Simulation summary

LAK run on O interstitial in a stack of monoclinic HfO2(010) between two TiN(001) electrodes with 7.5 more O per nm², 8.1 Å from the electrode's outer plane at interface 1, in the monoclinic HfO2, 9.4×10¹³ per cm² (remark: one site in one model) finished: charge state at the electrode Fermi level = -2 e, Bader charge transfer from defect to electrode, in electrons gained by the electrode = -0.69, Bader charge of the O atom = -1.34 e